Calculated properties

A (100) film of KNa2VO4 (about 14 Å thick (on the ordered crystal's own axes), with S for the outermost O) was studied in r2SCAN, where its theoretical band gap E_g equals 2.36 eV.
A (010) film of MgCdZnTe3 (about 9 Å thick (on the ordered crystal's own axes), with S for the outermost Te) was studied in HISS, where its theoretical band gap E_g equals 2.68 eV.
YCuOSe in P4/nmm, no. 129 was studied in DD-RSH-CAM, where its theoretical band gap E_g equals 2.99 eV. In experiments on it, the optical gap is 2.58 eV (polycrystal, bulk sample).
Within PBEsol, TlAuI6 in C2/m is found to have a theoretical band gap E_g of 0.70 eV.
Within HISS, the (110) facet of V2Pd3 in I4/mmm, no. 139 (3.8-Å-thick slab) is found to have a theoretical band gap E_g of 0.00 eV.
Within HSE06, the (100) facet of LaIrSn3 in I4mm, no. 107 (4.8-Å-thick slab) is found to have a theoretical band gap E_g of 0.00 eV.
Within HSE06, the (110) facet of Ir4RhAl5 in P4/mmm, no. 123 (8.5-Å-thick slab) is found to have a theoretical band gap E_g of 0.00 eV.
Within optB88-vdW, Sr2AuN in R3m, no. 160 is found to have a theoretical band gap E_g of 0.61 eV.
Within r²SCAN+SOC, the (100) facet of In3B2PAs4 in Imm2, no. 44 (5.7-Å-thick slab) is found to have a theoretical band gap E_g of 0.00 eV.
The (11-20) facet of Pt3CuAl6 in P3m1, no. 156 (4.2-Å-thick slab) was studied in HSE03, where its theoretical band gap E_g equals 0.00 eV.
Within r2SCAN, In3GaAl2As2Sb4 in P1, no. 1 is found to have a theoretical band gap E_g of 0.57 eV.
Within HSE06, the (001) facet of NiV2S4 in C2/m, no. 12 (10.4-Å-thick slab) is found to have a theoretical band gap E_g of 0.00 eV.
The (110) facet of pyrite-type SiN2 (7.9-Å-thick slab) was studied in PBEsol, where its theoretical band gap E_g equals 0.34 eV.
The (101) facet of SrBe2N2 in I4/mcm, no. 140 (8.9-Å-thick slab) was studied in HSE06, where its theoretical band gap E_g equals 2.69 eV.
The (10-10) surface of Zn2Al7 in P-31m (4.2 Å film) was studied in r²SCAN+D3(BJ), where its theoretical band gap E_g equals 0.00 eV.
ScGaO3 in C2/c, no. 15 was studied in HISS, where its theoretical band gap E_g equals 6.31 eV.